First-principles data

1. strontium calcium zirconium oxide (SrCaZr₂O₆) in No. 123: revPBE (remark: doubtful) directionally averaged hole effective mass (harmonic mean) 1.307 mₑ
2. hafnium zirconium oxide (Hf₃ZrO₈) in No. 25, -0.8% biaxial strain in the (100) plane: DFT (PBEsol) (remark: doubtful) directionally averaged hole effective mass (harmonic mean) 1.727 mₑ
3. In₇AlP₇As in No. 6, +1.5% biaxial strain in the (001) plane: r2SCAN meta-GGA directionally averaged hole effective mass (harmonic mean) 0.185 mₑ, E_strain 5.074 meV per atom, mean in-plane stress σ∥ (positive = tensile) 2.118 GPa
4. In₂B₃N₅ in No. 5: DFT-LDA (remark: doubtful: it relaxed to a cell whose proportions differ from the given one's by over 8%) directionally averaged hole effective mass (harmonic mean) 1.216 mₑ
5. Cs-Au compound CsAu in No. 221, on the lattice of RbAu: DFT (PBEsol) directionally averaged hole effective mass (harmonic mean) 0.092 mₑ
6. titanium zirconium oxide (Ti₂ZrO₆) in No. 71: mBJ (remark: doubtful) directionally averaged hole effective mass (harmonic mean) 0.663 mₑ
7. Zn3CdSn2O8 in Pm, -3.6% uniaxial strain along [001]: DFT (PBEsol) (remark: doubtful) directionally averaged hole effective mass (harmonic mean) 1.431 mₑ
8. yttrium scandium gallium nitride (YScGa₆N₈) in No. 12: r2SCAN meta-GGA (remark: doubtful: the gap is so narrow that the bands may be inverted) directionally averaged hole effective mass (harmonic mean) 0.333 mₑ
9. gallium aluminum arsenide (Ga₂AlAs₃) in No. 115: DFT (PBEsol) directionally averaged hole effective mass (harmonic mean) 0.124 mₑ
10. lithium cobalt niobium oxide (Li₂Co₃NbO₈) in No. 186, +2.4% uniaxial strain along [11-20]: DFT (PBE) (remark: doubtful) directionally averaged hole effective mass (harmonic mean) 3.972 mₑ
11. scandium lutetium aluminum oxide (Sc₂LuAlO₆) in No. 187, at 16 GPa: r2SCAN meta-GGA directionally averaged hole effective mass (harmonic mean) 1.899 mₑ
12. W4S5Se3 in Pm, +1% biaxial strain in the (001) plane: r2SCAN meta-GGA directionally averaged hole effective mass (harmonic mean) 0.632 mₑ
13. HfZrGe₂O₈ in No. 3, +1.12% shear strain between [010] and [001]: r2SCAN meta-GGA directionally averaged hole effective mass (harmonic mean) 1.665 mₑ, E_strain 0.251 meV per atom, τ_shear 0.666 GPa
14. zirconium platinum sulfide (ZrPtS₄) in No. 10: WC directionally averaged hole effective mass (harmonic mean) 0.563 mₑ
15. scandium indium nitride (ScInN₂) in No. 156: revPBE (remark: doubtful) directionally averaged hole effective mass (harmonic mean) 1.191 mₑ
16. WSSe in No. 8: DFT-LDA directionally averaged hole effective mass (harmonic mean) 0.736 mₑ
17. diopside (CaMgSi₂O₆), +2% biaxial strain in the (001) plane, other dimensions held: DFT-LDA directionally averaged hole effective mass (harmonic mean) 1.897 mₑ, E_strain 6.682 meV per atom, mean in-plane stress σ∥ (positive = tensile) 5.158 GPa
18. alpha-quartz-type CO₂, at 2.5 GPa: DFT (PBEsol) (remark: doubtful) directionally averaged hole effective mass (harmonic mean) 1.711 mₑ
19. hafnium zirconium tin sulfide (HfZrSn₂S₈) in No. 6, +1% biaxial strain in the (001) plane: PBE+D3(BJ) directionally averaged hole effective mass (harmonic mean) 0.615 mₑ, E_strain 1.244 meV per atom, mean in-plane stress σ∥ (positive = tensile) 0.879 GPa
20. rubidium potassium chloride (RbK₅Cl₆) in No. 12, +0.75% biaxial strain in the (100) plane: DFT (PBEsol) directionally averaged hole effective mass (harmonic mean) 1.596 mₑ, E_strain 0.204 meV per atom, mean in-plane stress σ∥ (positive = tensile) 0.186 GPa
21. indium gallium aluminum nitride (InGa₃Al₂N₆) in No. 156: DFT (PBE) directionally averaged hole effective mass (harmonic mean) 0.626 mₑ
22. indium niobium oxide (InNbO₄) in No. 65: DFT (PBEsol) directionally averaged hole effective mass (harmonic mean) 1.923 mₑ
23. 6H-SiC, -2.4% biaxial strain in the (11-20) plane: DFT (PBEsol) directionally averaged hole effective mass (harmonic mean) 0.584 mₑ, E_strain 20.82 meV per atom, mean in-plane stress σ∥ (positive = tensile) -13.77 GPa [observed: unstrained SiC (6H, P63mc): hole mass = 1 m_e (single overall value)]
24. strontium titanium tin oxide (Sr₂TiSnO₆) in No. 87: GLLB-SC (remark: doubtful) directionally averaged hole effective mass (harmonic mean) 2.075 mₑ
25. mercury aluminum gallium sulfide (HgAlGaS₄) in No. 3, +1.5% shear strain between [010] and [100]: DFT (PBEsol) (remark: doubtful) directionally averaged hole effective mass (harmonic mean) 0.454 mₑ
26. MgAl2HfO6 in I-42m: DFT (PBEsol) directionally averaged hole effective mass (harmonic mean) 1.074 mₑ
27. strontium zirconium titanium oxide (Sr₄ZrTi₃O₁₂) in No. 47, at 2 GPa: r2SCAN meta-GGA directionally averaged hole effective mass (harmonic mean) 1.309 mₑ
28. titanium tin sulfide (TiSnS₄) in No. 156: PBE+D3(BJ) (remark: doubtful) directionally averaged hole effective mass (harmonic mean) 0.760 mₑ
29. spinel CdRh₂O₄, on the lattice of ZnRh2O4: DFT (PBE) directionally averaged hole effective mass (harmonic mean) 2.300 mₑ
30. K₃BrI₂ in No. 164: WC directionally averaged hole effective mass (harmonic mean) 1.148 mₑ
31. KH₂PO₃Te in No. 8, +2.4% uniaxial strain along [010]: r2SCAN meta-GGA (remark: doubtful) directionally averaged hole effective mass (harmonic mean) 1.579 mₑ
32. sodium bismuth sulfide (NaBiS₂) in No. 166, +1.6% biaxial strain in the (0001) plane, other dimensions held: DFT-LDA (remark: doubtful) directionally averaged hole effective mass (harmonic mean) 0.743 mₑ